Simulation summary

| formula | symmetry | system | theory | remark | Q<sub>vac</sub> (equilibrium, from the most stable site) [eV] |
|---|---|---|---|---|---|
| Ta (tantalum) | No. 229 | solute Ag atoms | PBEsol on r2SCAN geometries | the same calculation in r2SCAN missed its lab check on differences between solutes | 4.00 |
| Ru (ruthenium) | No. 194 | solute Al atoms | PBEsol on r2SCAN geometries | the same calculation in r2SCAN missed its lab check on differences between solutes | 4.98 |
| Cu (copper) | No. 225 | solute Fe atoms | RPBE on r2SCAN geometries | the same calculation in r2SCAN missed its lab check on differences between solutes | 1.68 |
| Zr (zirconium) | No. 194 | solute Co atoms | optB86b-vdW on r2SCAN geometries | the same calculation in r2SCAN missed its lab check on differences between solutes; this route is in doubt | 3.00 |
| Re | P63/mmc | dissolved Mo | DFT (r2SCAN) | this method missed its lab check on differences between solutes | 4.74 |
| Mo | Im-3m | dissolved Si | DFT (r2SCAN) | this method missed its lab check on differences between solutes | 4.32 |
| Os (osmium) | No. 194 | solute Co atoms | DFT (r2SCAN) | this method missed its lab check on differences between solutes | 5.98 |
| Rh (rhodium) | No. 225 | solute W atoms | PBEsol on r2SCAN geometries | the same calculation in r2SCAN missed its lab check on differences between solutes | 4.50 |
| W (tungsten) | No. 229 | solute Cu atoms | RPBE on r2SCAN geometries | the same calculation in r2SCAN missed its lab check on differences between solutes | 4.75 |
| Ti (titanium) | No. 194 | solute Al atoms | PBEsol on r2SCAN geometries | the same calculation in r2SCAN missed its lab check on differences between solutes | 3.04 |